At the HSEsol level, rhombohedral Se2W (R3m, no. 160) (at the lattice parameters of WS2) shows a calculated minimum vertical band gap of 2.200 eV. Experimentally, unstrained Se2W (2H, P63/mmc) has a smallest direct gap of 1.78 eV (single crystal, 117 K, A exciton series limit, n = 2 to 5, thickness above 200 nm, exciton absorption series).
At the DFT-LDA level, TiSiO4 (P2) shows a calculated minimum vertical band gap of 3.671 eV.